First-principles data

Within RPBE on rescaled r²SCAN geometries, the interstitial B-B pair in copper (space group #225) (supercell size: 108 sites) (remark: not checked against measurements; the lone B has another site of nearly the same energy; the interaction reaches far, so further shells and periodic images may matter) is found to have an Eb of the most stable configuration found (Eb > 0 for attraction) of 0.375 eV.